Relaxed structures from a DFT study of the gas-phase protolysis ZrCl4 + CH3SH → Zr(CH3S)Cl3 + HCl

They can include metastable forms and fragments. Learned potentials proposed many of the starting structures.

The reactants' complex (1 C, 4 Cl, 4 H, 1 S and 1 Zr atoms, singlet), relaxed in ωB97X-D3(BJ):
11
pbc="F F F"
Zr 0.358 1.441 0.995
Cl 0.452 2.851 2.849
Cl -1.912 0.864 1.038
Cl 1.837 -0.234 1.719
Cl 0.981 2.96 -0.679
C -0.302 -1.765 -0.764
H 0.405 -2.24 -0.073
H -1.257 -1.594 -0.252
H -0.436 -2.402 -1.647
S 0.452 -0.2 -1.247
H -0.577 0.318 -1.938
